We ran r²SCAN on Ti$_{3}$C$_{2}$ MXene (P6$_{3}$/mmc) and found that its resistivity–mean free path product along the worst axis is 43.6 ×10⁻¹⁶ Ω m².
We ran r²SCAN on NdPd2As2 (I4/mmm) and found that its resistivity–mean free path product along the worst axis is 20.9 ×10⁻¹⁶ Ω m².
We ran r²SCAN on the indium tantalum sulfide In$_{2}$Ta$_{3}$S$_{6}$ (R32) and found that its resistivity–mean free path product along the worst axis is 646 ×10⁻¹⁶ Ω m².
When the Pd-Bi compound Pd$_{3}$Bi$_{4}$ (C2/m) is calculated with r²SCAN, the resistivity–mean free path product along the worst axis is 20.4 ×10⁻¹⁶ Ω m².
When the La-Sc-Ga compound LaSc$_{2}$Ga$_{4}$ (Immm) is calculated with r²SCAN, the resistivity–mean free path product along the worst axis is 37.6 ×10⁻¹⁶ Ω m².
When the lithium iridium antimonide LiIrSb (P4/nmm) is calculated with r²SCAN, the resistivity–mean free path product along the worst axis is 23.0 ×10⁻¹⁶ Ω m².
We ran r²SCAN on LaCu2In5 (Immm) and found that its resistivity–mean free path product along the worst axis is 26.6 ×10⁻¹⁶ Ω m².
When the Au-In-Ga compound Au$_{4}$InGa$_{2}$ (R$\bar{3}$m) is calculated with r²SCAN, the resistivity–mean free path product along the worst axis is 12.2 ×10⁻¹⁶ Ω m².
When the Sc-Ni-Ga compound ScNiGa (Pnma) is calculated with r²SCAN, the resistivity–mean free path product along the worst axis is 24.3 ×10⁻¹⁶ Ω m².
We ran r²SCAN+rVV10 on the Mg-In-Bi compound MgIn$_{2}$Bi (P4/mmm) and found that its resistivity–mean free path product along the worst axis is 11.2 ×10⁻¹⁶ Ω m².
We ran r²SCAN on the Ba-Ag-Zn compound BaAg$_{2}$Zn$_{3}$ (P6/mmm) and found that its resistivity–mean free path product along the worst axis is 16.3 ×10⁻¹⁶ Ω m².
We ran r²SCAN on the La-Mg-Rh compound La$_{3}$MgRh (C2/m) and found that its resistivity–mean free path product along the worst axis is 30.4 ×10⁻¹⁶ Ω m².